Task: estimate the LDA result for GaB3N4 (Imm2) (at 6 GPa).
Answer: calculated Eg^dir 1.897 eV

Task: estimate the PBEsol+D3(BJ) result for Cs₂NaLi₂Br₅ (No. 1).
Answer: calculated Eg^dir 4.127 eV